Calculated properties

## ferroelectric orthorhombic hafnium oxide, titanium-vacancy pair (TiHf–VHf)
r2SCAN meta-GGA results
remark: Ti_Hf–v_Hf(+2) can rearrange into a lower defect; the host may rearrange around Ti_Hf–v_Hf(+2); Ti_Hf–v_Hf can rearrange into a lower defect
metastable ε(2+/+) − E_v: 0.09 eV

## monoclinic zirconia (P2₁/c), strontium-strontium pair (SrZr–SrZr)
r2SCAN meta-GGA results
metastable ε(3-/4-) − E_v: 1.00 eV